DFT results

PbGe2S3 (Cmc21) | vdW-DF3-opt2, at 0 K, by one route | P_s: 62.3 μC cm⁻²
TiMoRe (P-3m1), wavelength: 633, thickness: 10 | DFT-PBEsol | CIELAB b*: 5 | CIELAB chroma: 5 | solar-weighted absorptance of a planar surface: 34 % | visible light transmittance of a film 10 nm thick: 14 % | hyperbolic bandwidth: 0.00 eV | reflectance difference between polarizations at 633 nm: 2 points
MgNiF6 (P312) | r2SCAN+U | atomic volume: 10.6 Å^3/atom
marcasite RuP2 | PET-OMAD, Reuss's bound at 300 K (on a structure that the potential relaxed and DFT didn't) | MLFF Reuss bound on the bulk modulus at room temperature: 174 GPa
Ca2La3Ge3 (P63/mcm) | DFT-r2SCAN | spin polarization P of the electric current (P < 0 for minority spin): 36 % | minimum directional plasma frequency: 1.16 eV | largest principal plasma frequency: 1.35 eV | resistivity scaling figure of merit ρ_0 × λ: 120.3 10⁻¹⁶ Ω m² | best-axis ρλ product: 117.8 10⁻¹⁶ Ω m² | highest ρλ among the transport axes: 121.6 10⁻¹⁶ Ω m²
Ba2NbO3N (Imm2) | DFT-r2SCAN | magnetic moment: 0.00 μB per atom
wolframite-type ScTaO4 (P2/c) | r2SCAN+rVV10 | static ε_r: 21.7
paraelectric PbBi2Ta2O9 | DFT-r2SCAN | splitting between the top two valence bands at the VBM: 0.59 eV | minimum energy separation to the next conduction band for states near the CBM: 0.08 eV | minimum splitting between the top two valence bands near the VBM: 0.51 eV
Ta3Te2 (Cmme) | r2SCAN+rVV10 | D_calc: 8.86 g/cc | signed distance to the hull of all other phases (positive above): 93 meV/atom | atomization energy per atom: 6.21 eV atom⁻¹ | Fermi-level density of states: 0.22 per eV per atom
Cs4Te2Se3S (P1) | DFT-r2SCAN | ion-clamped dielectric constant (r²SCAN): 5.42
GaSe (R3m) | DFT-r2SCAN | m_e*: 0.19 m₀ [expt.: GaSe (phase not stated): electron mass = 0.17 m_e (in the basal plane, direct-gap conduction band minimum)]
NbOBr2 (C2) | r2SCAN+rVV10 with independent particles and HSE06's gap, at long wavelengths | Δn(ω→0) in the IPA: 0.405 | static refractive index in the independent-particle approximation: 2.38
HgAl2Te4 (P-42m) | r2SCAN+rVV10 | magnetic moment: 0.00 μB per atom
Na9Sn4 (P63/mmc) | DFT-r2SCAN | formation enthalpy: -0.25 eV atom⁻¹
In3AsSe3 (Cmc21) | r2SCAN+rVV10 | formation enthalpy: -0.58 eV atom⁻¹
Rh2Th3B2N3 (I4/mmm) | r2SCAN, from the optical spectrum | Drude plasma energy ħω_p: 4.54 eV
Hf3Rh5 (Pbam) | DFT-r2SCAN | ⟨ε_2^inter⟩ (λ = 800–2500 nm): 38.9 | mean absorption cross section per unit volume of a small sphere in water at wavelengths from 700 to 1350 nm: 4.2 μm² per μm³ | mean absorption cross section per unit volume of a small sphere in water at wavelengths from 400 to 700 nm: 11.9 μm² per μm³
KInSe2 (I-42d) | r2SCAN+rVV10 | D_calc: 4.11 g/cc | atomization energy per atom: 3.30 eV atom⁻¹
chalcopyrite CaGeN2 | DFT-r2SCAN | dimensionless Fröhlich parameter α (electrons): 1.05 | electron Fröhlich polaron binding energy E_pol: 68.3 meV | hole Fröhlich coupling constant α: 1.83 | large hole polaron binding energy: 123.7 meV | high-frequency relative permittivity used in polaron modelling: 5.19 | static dielectric constant used in the polaron calculation: 14.7
Hf2Cl7 (C2) | r2SCAN+rVV10 | D_calc: 4.09 g/cc | signed distance to the hull of all other phases (positive above): 24 meV/atom | atomization energy per atom: 4.60 eV atom⁻¹
AlO(OH) (R3m) | DFT-HSE06 | calculated smallest direct gap: 8.07 eV
NaRuAs (P4/nmm) | DFT-r2SCAN | lowest principal value of ρ_e-ph at room temperature from the r2SCAN functional: 15.12 μΩ·cm | maximum-to-minimum directional resistivity ratio from the r²SCAN functional: 42.06 | electrical resistivity due to phonon scattering at 77 K, calculated with Ziman's formula and the r2SCAN functional: 3.42 μΩ·cm | phonon-limited (1/ρ)(dρ/dT) at room temperature from r2SCAN: 0.36 % per K | Drude relaxation time at room temperature: 27.0 fs | intraband plasma energy at the r2SCAN level: 2.84 eV
NaZn2ScO4 (R3m) | a calculation of effective masses (r2SCAN on HSE06's structure, without spin-orbit coupling) (remark: or more) | largest principal effective mass of holes: 50 m₀
MgPtGa (Pnma) | DFT-r2SCAN | solar-weighted absorptance of a planar surface: 29 % | plasmonic FOM (−Re ε/Im ε) at 532 nm: 0.86 | reflectivity R(λ = 532 nm): 63 % | visible light transmittance of a film 10 nm thick: 36 %
MoO3 (Ama2) | DFT-r2SCAN | magnetic moment: 0.00 μB per atom
UNi2B2 (I4/mmm) | DFT-r2SCAN | largest local moment: 2.11 Bohr magnetons | magnetization: 0.00 T | magnitude of the spin polarization at the Fermi level: 0.0 % | energy of the lowest non-ferromagnetic order relative to the ferromagnetic state: -4.7 meV per magnetic atom
TeOF2 (Cmcm) | DFT-r2SCAN | highest Γ-point phonon frequency without LO–TO splitting: 685 1/cm | wavenumber of the most intense Raman band in the 120–400 cm⁻¹ region: 213 1/cm | differential Raman cross-section per unit volume of the most intense peak between 120 and 400 cm⁻¹: 382.9 10⁻⁹ per cm and steradian | total Raman scattering efficiency in the 120–400 cm⁻¹ range (excluding LO modes): 646.5 10⁻⁹ per cm and steradian | peak area of the strongest Raman mode in the 120–400 cm⁻¹ region normalized to the area of the entire spectrum: 35 %
RaS (Cmcm) | rev-vdW-DF2 | formation enthalpy: -1.96 eV atom⁻¹
half-Heusler YPtBi | r2SCAN+rVV10 | hyperbolic bandwidth: 0.00 eV | CIELAB chroma: 3 | lightness L*: 76 | colour coordinate a*: 0.00 | CIELAB b*: -3 | solar-weighted absorptance of a planar surface: 54 %
YThP2 (I41/amd) | DFT-PBEsol | magnetic moment: 0.00 μB per atom
HfSeS (P3m1), temperature: 300 | Boltzmann equation in PET-OMAD (on a structure that the potential relaxed and DFT didn't) | phonon mean free path at 50% cumulative lattice thermal conductivity at room temperature (BTE, machine-learning potential): 50.1 nm
SrMg2Hg (Cmcm) | DFT-r2SCAN | formation enthalpy: -0.32 eV atom⁻¹